DFT results

compound & symmetry & method & mean distance from Hf to its 3 nearest neighbours [Å] & mean distance from Zr to its 3 nearest neighbours [Å] \\
\hline
hafnium zirconium nitride HfZr5N4 & Pm, No. 6 & r2SCAN & 2.262 & 2.298 \\